## GaTi₂N (R3m, No. 160), (112̄0) slab, 4.4 Å film
r2SCAN meta-GGA results
average distance from each atom to its closest neighbor: 2.139 angstrom
distance between the top and bottom atomic planes of the slab: 2.890 angstrom
shortest interatomic distance d_min: 1.912 angstrom

## NiPt₂Co (R3̄m, No. 166), (112̄0) slab, 6.7 Å film
r2SCAN meta-GGA results
average distance from each atom to its closest neighbor: 2.527 angstrom
distance between the top and bottom atomic planes of the slab: 5.301 angstrom
shortest interatomic distance d_min: 2.385 angstrom

## NaO (sodium peroxide) (P6₃/mmc, No. 194), (112̄0) slab, 9.2 Å film
HSE06 hybrid DFT results
average distance from each atom to its closest neighbor: 1.898 angstrom
distance between the top and bottom atomic planes of the slab: 7.636 angstrom
shortest interatomic distance d_min: 1.506 angstrom

## In₂PtBa (Cmcm, No. 63), (0 0 1) slab, 12.0 Å film
r2SCAN meta-GGA results
average distance from each atom to its closest neighbor: 2.886 angstrom
distance between the top and bottom atomic planes of the slab: 10.96 angstrom
shortest interatomic distance d_min: 2.731 angstrom

## Al₃RuHf₂ (P6₃/mmc, No. 194), (101̄0) slab, 13.6 Å film
r2SCAN meta-GGA results
average distance from each atom to its closest neighbor: 2.715 angstrom
distance between the top and bottom atomic planes of the slab: 12.31 angstrom
shortest interatomic distance d_min: 2.550 angstrom

## Rh₂CaSi₂ (I4/mmm, No. 139), (1 0 0) slab, 6.1 Å film
r2SCAN meta-GGA results
average distance from each atom to its closest neighbor: 2.504 angstrom
distance between the top and bottom atomic planes of the slab: 4.176 angstrom
shortest interatomic distance d_min: 2.337 angstrom

## GaLa₃Si (P2₁/m, No. 11), (0 1 0) slab, 7.3 Å film
DFT (PBEsol) results
average distance from each atom to its closest neighbor: 2.805 angstrom
distance between the top and bottom atomic planes of the slab: 5.152 angstrom
shortest interatomic distance d_min: 2.463 angstrom

## Rh₃V₂ (Immm, No. 71), (0 0 1) slab, 20.6 Å film
r2SCAN meta-GGA results
average distance from each atom to its closest neighbor: 2.568 angstrom
distance between the top and bottom atomic planes of the slab: 19.21 angstrom
shortest interatomic distance d_min: 2.542 angstrom

## Ag₂YBa (P4/mmm, No. 123), (1 1 0) slab, 8.0 Å film
r2SCAN meta-GGA results
average distance from each atom to its closest neighbor: 3.117 angstrom
distance between the top and bottom atomic planes of the slab: 6.353 angstrom
shortest interatomic distance d_min: 2.948 angstrom

## CuAu₂, thin film exposing the (001) face, about 11 Å thick, with Pd for the outermost Au
DFT (PBEsol) results
average distance from each atom to its closest neighbor: 2.594 angstrom
thickness between the outermost atoms: 8.876 angstrom
substituent–host nearest-neighbor distance in the film: 2.561 angstrom

## SnZnCa (Pnma, No. 62), (0 0 1) slab, 7.9 Å film
r2SCAN meta-GGA results
average distance from each atom to its closest neighbor: 2.834 angstrom
distance between the top and bottom atomic planes of the slab: 6.982 angstrom
shortest interatomic distance d_min: 2.640 angstrom

## Ag₂Y₃Si₄ (C2/m, No. 12), (0 1 0) slab, 4.2 Å film
r2SCAN meta-GGA results
average distance from each atom to its closest neighbor: 2.637 angstrom
distance between the top and bottom atomic planes of the slab: 2.567 angstrom
shortest interatomic distance d_min: 2.399 angstrom

## Zn₆Ni₅Co (Cmmm, No. 65), (0 1 0) slab, 5.8 Å film
r2SCAN meta-GGA results
average distance from each atom to its closest neighbor: 2.428 angstrom
distance between the top and bottom atomic planes of the slab: 4.119 angstrom
shortest interatomic distance d_min: 2.385 angstrom

## Hf₂MgC (R3̄m, No. 166), (112̄0) slab, 8.1 Å film
r2SCAN meta-GGA results
average distance from each atom to its closest neighbor: 2.418 angstrom
distance between the top and bottom atomic planes of the slab: 6.445 angstrom
shortest interatomic distance d_min: 2.098 angstrom

## Ta₂CN (Cmc2₁, No. 36), (1 1 0) slab, 8.2 Å film
r2SCAN meta-GGA results
average distance from each atom to its closest neighbor: 2.140 angstrom
distance between the top and bottom atomic planes of the slab: 7.159 angstrom
shortest interatomic distance d_min: 2.048 angstrom

## MgSiPAs (Cc, No. 9), (0 1 0) slab, 8.3 Å film
HSE06 hybrid DFT results
average distance from each atom to its closest neighbor: 2.336 angstrom
distance between the top and bottom atomic planes of the slab: 7.077 angstrom
shortest interatomic distance d_min: 2.225 angstrom

## Fe5Co6Al (Immm), (001) surface, 17.9 Å film
DFT (PBEsol) results
average distance from each atom to its closest neighbor: 2.400 angstrom
distance between the top and bottom atomic planes of the slab: 15.97 angstrom
shortest interatomic distance d_min: 2.329 angstrom

## Al₄Au₃Ca₂Si₂ (Cmmm, No. 65), (1 1 0) slab, 4.1 Å film
r2SCAN meta-GGA results
average distance from each atom to its closest neighbor: 2.533 angstrom
distance between the top and bottom atomic planes of the slab: 3.038 angstrom
shortest interatomic distance d_min: 2.291 angstrom

## Al₅Pd₄Co (P4/mmm, No. 123), (1 0 1) slab, 11.6 Å film
DFT (PBEsol) results
average distance from each atom to its closest neighbor: 2.519 angstrom
distance between the top and bottom atomic planes of the slab: 11.00 angstrom
shortest interatomic distance d_min: 2.334 angstrom

## AlY (Cmcm, No. 63), (0 0 1) slab, 11.0 Å film
DFT (PBEsol) results
average distance from each atom to its closest neighbor: 2.890 angstrom
distance between the top and bottom atomic planes of the slab: 8.959 angstrom
shortest interatomic distance d_min: 2.701 angstrom

## PtMn₃ (Pm3̄m, No. 221), (3 1 1) slab, 4.3 Å film
DFT (PBEsol) results
remark: doubtful
average distance from each atom to its closest neighbor: 2.385 angstrom
distance between the top and bottom atomic planes of the slab: 3.484 angstrom
shortest interatomic distance d_min: 2.247 angstrom

## HfScP₂ (R3̄m, No. 166), (101̄0) slab, 4.2 Å film
r2SCAN meta-GGA results
average distance from each atom to its closest neighbor: 2.570 angstrom
distance between the top and bottom atomic planes of the slab: 3.096 angstrom
shortest interatomic distance d_min: 2.529 angstrom

## Au₄TiMg (P4/mmm, No. 123), (1 0 1) slab, 12.7 Å film
r2SCAN meta-GGA results
average distance from each atom to its closest neighbor: 2.751 angstrom
distance between the top and bottom atomic planes of the slab: 11.74 angstrom
shortest interatomic distance d_min: 2.591 angstrom

## Bi₃Sr₄Ba₂O₂ (I4/mmm, No. 139), (1 0 0) slab, 7.6 Å film
DFT (PBEsol) results
average distance from each atom to its closest neighbor: 2.769 angstrom
distance between the top and bottom atomic planes of the slab: 5.436 angstrom
shortest interatomic distance d_min: 2.475 angstrom